Compound & Space group & Theory & Remark & Mixing energy relative to FeNi3 and FePt3 in the Pm-3m structure [meV atom⁻¹] \\
\hline
FeNi2Pt & #123 & BLYP & doubtful: it includes the strain energy of another functional's geometry & -43.92 \\